Calculated properties

RPBE on rescaled rev-vdW-DF2 geometries gives O in a subsurface interstitial site below the Al-terminated (110) face of TiAl in the γ phase (indices of the four-atom cell, the most weakly bound atom of an adsorbed layer of 10.2 O atoms/nm² (7 per cell), with the others left on the surface, most stable site up to 2.15 Å deep) (remark: the same calculation in rev-vdW-DF2 missed its lab check on pure metals; metastable, as a structure with another adatom moved lies lower) an energy relative to the O adatom of 0.29 eV.